First-principles data

ωB97M(2) with measured sublimation enthalpies predicts that the reaction MoCl4(g) + Si2H6(g) → Mo(s) + 2 SiCl2(g) + 3 H2(g) (remark: the same calculation in ωB97M-V missed its lab check) has a reaction enthalpy at 298 K of -0.62 eV.
ωB97M-V with measured sublimation enthalpies gives the reaction Ru(C2H5)Cp(CO)2(g) + 16 H2O(g) → Ru(s) + 9 CO2(g) + 21 H2(g) (remark: this method missed its lab check) a reaction enthalpy at 298 K of 5.69 eV.